compound; system; functional; remark; BE(B 1s) relative to E_vac of the surface prior to adsorption (single-line experimental calibration) [eV]
bare (0001)-oriented slab of hexagonal La2O3; "B atom (in B2H6; bonded to 4 H, and to La of the surface) of reacted B2H6 (rearranged), surface coverage 0.83 nm⁻²"; PBEsol ΔSCF on r2SCAN+rVV10 geometries; "its lab check passed, but had no case like this; other products may be lower; a little less sure, as it converged slowly"; 193.09